In<sub>4</sub>NP<sub>2</sub>Sb in P3m1, No. 156, P3m1 ordering, 20% unlike pairs
functional: HSE06 hybrid DFT
density of states N(E) averaged over approximately E<sub>F</sub> ± 0.4 eV: 0.092 states/eV per atom

W2Pt2AlCu in P21/m, -3% biaxial strain in the (001) plane
functional: r2SCAN meta-GGA
remark: doubtful
distance from W to its farthest first-shell neighbor: 2.977 Å

COSe in R3m, No. 160
functional: HSE06+D3
theoretical direct band gap: 5.474 eV
hole effective mass (harmonic mean over directions): 2.760 m_0

Ta<sub>3</sub>W<sub>2</sub>Mo<sub>3</sub> in Imm2, No. 44, -0.5% (010) biaxial strain
functional: r2SCAN meta-GGA
V/N: 16.5 Å^3/atom

Cs<sub>2</sub>LiGaF<sub>6</sub> in Fm-3m, No. 225
functional: DD-r2SCANH
theoretical E<sub>gap</sub>: 11.35 eV

Ti<sub>2</sub>NbTe<sub>4</sub> in C2/m, No. 12, +2.25% (001) biaxial strain
functional: TM
density of states N(E) averaged over approximately E<sub>F</sub> ± 0.2 eV: 0.735 states/eV per atom
near-E<sub>F</sub> spin polarization: 5.37 %
maximum atom-resolved spin moment: 0.547 Bohr magnetons

Hf3SSe2Te3 in P3m1
functional: HSE06 hybrid DFT
remark: doubtful: it includes the strain energy of another functional's geometry
heat of formation: -1.28 eV/atom

AuCN in P6mm
functional: r2SCAN+D3(BJ)
optical transition energy (median): 4.748 eV

B2 IrAl in Pm-3m, No. 221, ε<sub>biax</sub> = +1.5% in the (111) plane, all other strains zero
functional: HSE06 hybrid DFT
theoretical E<sub>gap</sub>: 0.00 eV

Pb<sub>2</sub>ZrSnO<sub>6</sub> in Pmm2, No. 25, -1% (001) biaxial strain
functional: HSE06 hybrid DFT
m<sub>e</sub>*: 0.35 m_0

Fe<sub>2</sub>Rh<sub>5</sub>Pt in I4/mmm, No. 139, +1.5% (001) biaxial strain
functional: OFR2
net magnetization: 0.98 Bohr magnetons per atom

CdHgBe<sub>2</sub>S<sub>4</sub> in I-42m, No. 121
functional: r2SCAN meta-GGA
ρ: 4.899 g/cm³
average nearest-neighbor distance: 2.253 Å
cell parameter a: 5.246 Å
lattice constant c: 11.31 Å
mean bond length between the Be site and its 4 nearest neighbours: 2.161 Å

half-Heusler NdNiBi
functional: N12
net magnetization: 1.07 Bohr magnetons per atom

C<sub>10</sub>H<sub>8</sub>As<sub>3</sub>O<sub>6</sub>Nb in C2, No. 5
functional: DFT (PBEsol)
remark: doubtful
hole effective mass (harmonic mean over directions): 4.919 m_0

Mg2FeO4 in Cmmm, spins parallel
functional: WC
density of states N(E) averaged over approximately E<sub>F</sub> ± 0.4 eV: 0.435 states/eV per atom
near-E<sub>F</sub> spin polarization: -99.95 %
maximum atom-resolved spin moment: 1.703 Bohr magnetons

TiHfZrTaSe<sub>8</sub> in Cm, No. 8, pressure: 4 GPa
functional: r2SCAN+D3(BJ)
density of states N(E) averaged over approximately E<sub>F</sub> ± 0.4 eV: 0.317 states/eV per atom